DFT results

At the RPBE level, B at the Σ5 (001) twist grain boundary in fcc Rh (1.38 solute atoms per nm²) (remark: the same calculation in r2SCAN missed its lab check) shows a segregation energy at the most stable site, relative to the most stable site in bulk Rh (negative = bound) of -0.84 eV.